{"compound": "amorphous InGaZnO4 generated with a cooling rate of 270 K/ps", "system": "Ga atom (bonded to 5 O; 3.70 Å from the defect) at an O vacancy (charge 0; the missing O was bonded to 1 In and 3 Zn; nearest metals In at 1.4 Å, Zn at 1.7 Å, Zn at 2.1 Å, Zn at 2.4 Å and Ga at 3.7 Å)", "method": "HSE06 on r2SCAN geometries", "remark": "such values missed their lab check; a learned potential made the glass", "quadrupole interaction constant C_Q of the ⁷¹Ga nucleus [MHz]": -21.3}